Task: estimate the r2SCAN+rVV10//rev-vdW-DF2 result for the reaction CH3OH* → CH2OH* + H* on Hf/N-terminated HfN(100) (remark: not checked against measurements).
Answer: ΔE_rxn (species adsorbed separately) -0.53 eV

Q: What does optB88-vdW//rev-vdW-DF2 give for the reaction SiH2I2* → SiH2I* + I* on Si-terminated IrSi(011) (axes b < a < c) precovered with 2.5 CH2CHCH2 per nm² (1.57 nm² cell) (remark: not checked against measurements; it may split as it lands)?
A: The ΔE_rxn (species adsorbed separately) is -1.85 eV.

Task: estimate the RPBE//rev-vdW-DF2 result for the conversion of adsorbed HCHO to adsorbed HCO plus adsorbed hydrogen on Ru(0001) covered beforehand by 2.9 TMM per nm² (1.02 nm² cell, tmm: trimethylenemethane) (remark: not checked against measurements; an adsorbed state may be short-lived).
Answer: ΔE_rxn (species adsorbed separately) -0.21 eV

Q: What does RPBE//r2SCAN+rVV10 give for the reaction Ta(NMe2)5 → Ta(NMe2)4* + NMe2* (dissociative adsorption) on adsorbate-free Pt(111) (1.07 nm² cell) (remark: not checked against measurements; its electronic state is in doubt)?
A: The energy of the product relative to the separated reactants is 1.91 eV.

Task: estimate the optB88-vdW//rev-vdW-DF2 result for CH3N(CH3)CH2CH2NCH2* → CH3N(CH3)CH2CH2N* + CH2* on Co/Si-terminated CoSi2(110) (remark: not checked against measurements).
Answer: ΔE_rxn (species adsorbed separately) -0.89 eV

Q: What does rev-vdW-DF2//r2SCAN+rVV10 give for the reaction SiCl3* → SiCl2* + Cl* (decomposition of an adsorbed fragment; the group's Cl moves to a surface Ge atom that is bonded to its site, and its Si atom bonds to a surface Ge atom that is bonded to its site) at neighbouring atoms of two dimers in one row (Ge-SiCl3 and Ge-Cl) on otherwise clean Ge(001)-2×1 (2.56 nm² cell) (remark: not checked against measurements)?
A: The reaction energy for forming the product at the most favorable site found is 0.02 eV.

Task: estimate the optB88-vdW//rev-vdW-DF2 result for the reaction Al(Me-amd)Cl* → AlCl* + Me-amd* on Al/Cu-terminated η2-CuAl(001) (axes b < c < a) (Me-amd: N,N'-dimethylacetamidinate) (remark: this method puts whole depositions too far uphill).
Answer: ΔE_rxn (species adsorbed separately) 0.51 eV

Q: What does rev-vdW-DF2//r2SCAN+rVV10 give for the etch step (*N)2(*NH)Ti(NH2) + HF(g) → (*N)2(*NH)TiF + NH3(g) (HF replacing NH2; Ti in place of the reacting Si atom) on β-Si3N4(0001) with 6.0 NH2 and 6.0 NH per nm² (1.50 nm² cell) (remark: not checked against measurements)?
A: The reaction energy from separated reactants to separated products is -1.30 eV, the relative energy of the adsorbed product state (separated reactants = 0) is -1.52 eV and the desorption energy of the gas-phase product is 0.22 eV.

Q: What does rev-vdW-DF2 give for the dissociation of adsorbed CCHCC into adsorbed CCHC and adsorbed carbon on the Si-terminated HfSi(210) surface (axis setting b < c < a) (remark: not checked against measurements; the surface itself rearranges)?
A: The ΔE_rxn (species adsorbed separately) is 0.29 eV.

Q: What does RPBE//r2SCAN+rVV10 give for the reaction NH3 → NH2* + H* (dissociative adsorption) on clean, OH-free siloxane surface of α-quartz SiO2(0001) (1.44 nm² cell) (remark: not checked against measurements; another bond may react more easily; may be largely strain)?
A: The energy of reaction from isolated reactants to product is 2.57 eV.

Q: What does rev-vdW-DF2 give for splitting of CCHCO* into co-products CHC* and CO* on the (100) face of iridium (remark: not checked against measurements)?
A: The ΔE_rxn (species adsorbed separately) is -1.25 eV.

Task: estimate the r2SCAN+rVV10//rev-vdW-DF2 result for the reaction Zr(N(CH3)2)(Cp)* → Zr(N(CH3)2)* + (Cp)* on Al-terminated D023-ZrAl3(110) (remark: this method puts whole depositions too far uphill).
Answer: ΔE_rxn (species adsorbed separately) 1.78 eV

Task: estimate the rev-vdW-DF2//r2SCAN+rVV10 result for the reaction O-H* + FeCp2 → O-Fe(C5H5)* + CpH (first ligand exchange) on hydroxylated monoclinic-phase HfO2 (-111), OH site density 2.3 per nm² terminal plus 2.3 per nm² bridging (1.31 nm² cell) (remark: not checked against measurements; the path was followed in a higher electronic state).
Answer: energy change from separated reactants to products still adsorbed on the surface 1.23 eV and desorption energy of the gaseous product 0.49 eV

Q: What does optB88-vdW//rev-vdW-DF2 give for the reaction CH3CH2OH* → CH3CH2O* + H* on Mo(110) precovered with 10.7 CO per nm² (1.12 nm² cell) (remark: not checked against measurements)?
A: The ΔE_rxn (species adsorbed separately) is -1.00 eV.

Task: estimate the RPBE//rev-vdW-DF2 result for the elementary step BHF2* + * → BF2* + H* on Rh(100) (remark: not checked against measurements).
Answer: ΔE_rxn (species adsorbed separately) -0.67 eV

Task: estimate the r2SCAN+rVV10 result for the ligand transfer F* + HCOOH → HCOO* + HF, which hands HCOO to a top Al atom (originally bonded to 2 O and 2 F) on amorphous Al2O3 with 7.2 F per nm² (1.11 nm² cell) (remark: not checked against measurements; one patch of a glass that a learned potential made; the ligand ends on another atom; the surface is metastable, as it has a lower form).
Answer: reaction energy from the separated reactants to the separated products 0.04 eV

Q: What does r2SCAN on r2SCAN+rVV10 geometries give for the reaction La-O + H2S → La-SH + H-O of one molecule with one La-O bond in La2Si2O7 (amorphous) (lowest found in a search over such bonds) (remark: the same calculation in r2SCAN+rVV10 missed its lab check on reaction energies; a learned potential made the glass; the search is unsure in glasses with a metal; the attacked bond doesn't fully break)?
A: The energy of reaction from the separated gas molecule and glass, negative when energetically favored is -0.77 eV.

Task: estimate the optB88-vdW//rev-vdW-DF2 result for the reaction SiCl4* → SiCl3* + Cl* on Si-terminated tetragonal WSi2(112) precovered with 4.8 Cl per nm² (1.24 nm² cell) (remark: not checked against measurements; the surface itself rearranges; the layer rearranges into a higher form than its reference, and a lower one may exist).
Answer: ΔE_rxn (species adsorbed separately) -0.26 eV

Task: estimate the r2SCAN+rVV10//rev-vdW-DF2 result for Al(CH3)3* → Al(CH3)2* + CH3* over NiAl(110) terminated by Al and Ni, CH3 precoverage 7.5 nm⁻² (0.94 nm² cell) (remark: this method puts whole depositions too far uphill; the layer rearranges into a higher form than its reference, and a lower one may exist; an adsorbed state may be short-lived; the layer rearranges into a lower form than its reference; the layer has a lower arrangement that the search missed).
Answer: ΔE_rxn (species adsorbed separately) 0.11 eV

Q: What does RPBE//rev-vdW-DF2 give for cleavage of SiH2Cl2* into SiHCl2* + H* on a Mo3Si(110) slab terminated by Si and pre-covered by 3.7 N(CH3)2 per nm² (1.35 nm² cell) (remark: not checked against measurements; the layer rearranges into a higher form than its reference, and a lower one may exist; the search may have missed a lower arrangement of the layer)?
A: The ΔE_rxn (species adsorbed separately) is 0.58 eV.

Task: estimate the r2SCAN+rVV10//rev-vdW-DF2 result for CH3O* → CH3* + O* on Al/Cu-terminated θ-CuAl2(101) (remark: not checked against measurements).
Answer: ΔE_rxn (species adsorbed separately) -1.45 eV

Task: estimate the rev-vdW-DF2//r2SCAN+rVV10 result for the etch step Cl(g) → Cl (on the site's own Si), with the surface's Si-Si parted (the first reaction of Cl• near the Si-Si chain bond of (*Si)(*SiH)2SiCl) on Si(110), with one H on each top Si atom (1.25 nm² cell) (remark: not checked against measurements; without the halogen atom's spin-orbit coupling).
Answer: E(product) − E(separated reactants) -1.70 eV

Task: estimate the r2SCAN+rVV10//rev-vdW-DF2 result for the elementary step cyclo[CH(SiI)CHCHCHCH]* → cyclo[CH(Si)CHCHCHCH]* + I* on C54-type TiSi2(131) with mixed Si/Ti termination (lattice setting a < b < c) (remark: not checked against measurements).
Answer: ΔE_rxn (species adsorbed separately) -0.89 eV

Q: What does rev-vdW-DF2 give for NiCl2* + H* → NiCl* + HCl* on NiSi2(111) (Si termination, precovered with 7.8 H per nm²) (1.15 nm² cell) (remark: this method puts whole depositions too far uphill; the layer rearranges into a higher form than its reference, and a lower one may exist; it may split as it lands; an adsorbed state may be short-lived)?
A: The ΔE_rxn (species adsorbed separately) is 0.24 eV.